DFT results

crystal, system, method, remark, result
gas-phase reaction SiH3(NSi2H6) → SiH(NSi2H6) + H2, NSi2H6: disilylamido, PBE0-D3(BJ), -, enthalpy change of the reaction at 298 K 183.5 kJ mol⁻¹; reaction entropy at 298 K and 1 bar 119 J/(mol K)
gas-phase reaction SnH3(OiPr) → SnH4 + Me2CO, -, CCSD(T)//PBE0-D3(BJ), not checked against measurements, enthalpy change of the reaction at 298 K 64.6 kJ mol⁻¹
the gas-phase reaction Zn(C2H5)(acac) → ZnH(acac) + C2H4, acac: acetylacetonate, ωB97M(2)//PBE0-D3(BJ), the same calculation in ωB97M-V missed its lab check, molar reaction enthalpy at 298 K 99.4 kJ mol⁻¹
gas-phase reaction WOI4 → WOI3 + I, -, optB88-vdW//PBE0-D3(BJ), not checked against measurements, molar reaction enthalpy at 298 K 145.3 kJ mol⁻¹
gas-phase oxidative addition of SiH₄ to Co(CH₂CHCH₂)(CO)₂ to form CoH(CH₂CHCH₂)(SiH₃)(CO)₂, -, CCSD(T)//ωB97X-D3(BJ), the same calculation in ωB97M-V missed its lab check on transition metals' reaction enthalpies; a large T1 diagnostic; the bond is only partly broken in the product, ΔH of reaction at 298 K -41.7 kJ mol⁻¹
gas-phase reaction Ru2Cl4(CO)6 → Ru2Cl4(CO)5 + CO, -, r2SCAN-D4//PBE0-D3(BJ), the same calculation in ωB97M-V missed its lab check, molar reaction enthalpy at 298 K 67.7 kJ mol⁻¹
gas-phase reaction GaH2(NMe2) → GaH + HNMe2, -, ωB97M-V//PBE0-D3(BJ), not checked against measurements, enthalpy change of the reaction at 298 K 110.3 kJ mol⁻¹; Gibbs free energy of reaction at 298 K and 1 bar 66 kJ mol⁻¹; Gibbs free energy of reaction at 500 K and 1 bar 37 kJ mol⁻¹; Gibbs free energy of reaction at 700 K and 1 bar 9 kJ mol⁻¹
gas-phase reaction BH2(CF3) → BH + CHF3, -, r2SCAN-D4//PBE0-D3(BJ), not checked against measurements; the program warned about an electronic state, enthalpy change of the reaction at 298 K 355.4 kJ mol⁻¹
gas-phase reaction Ru(cymene)(tmm) → Ru(tmm) + cymene, "cymene: p-cymene, tmm: trimethylenemethane", rev-vdW-DF2//PBE0-D3(BJ), not checked against measurements, molar reaction enthalpy at 298 K 310.3 kJ mol⁻¹
gas-phase reaction AlH2(CH3) → AlH(CH2) + H2, -, RPBE//PBE0-D3(BJ), not checked against measurements, molar reaction enthalpy at 298 K 247.0 kJ mol⁻¹
gas-phase reaction TaF5 + H2 → TaHF4 + HF, -, ωB97M(2)//PBE0-D3(BJ), not checked against measurements, enthalpy change of the reaction at 298 K 159.0 kJ mol⁻¹
the gas-phase reaction Si(CH3)3(OCH3) + SiH(OSiH3)3 → SiH(CH3)3 + Si(OCH3)(OSiH3)3, second reactant: a molecular model of a hydride; surface modeled: silica, PBE0-D3(BJ)//ωB97X-D3(BJ), not checked against measurements, ΔH of reaction at 298 K -14.9 kJ mol⁻¹